Task: estimate the r2SCAN+rVV10 result for Rb2MnP2S6 (space group #14).
Answer: RMS atomic displacement (P, a axis, 298 K) 0.103 Å, b-axis RMS displacement of P at 298 K 0.123 Å, P c-axis RMS displacement at 298 K 0.120 Å, RMS atomic displacement (S, a axis, 298 K) 0.123 Å, b-axis RMS displacement of S at 298 K 0.154 Å and S c-axis RMS displacement at 298 K 0.149 Å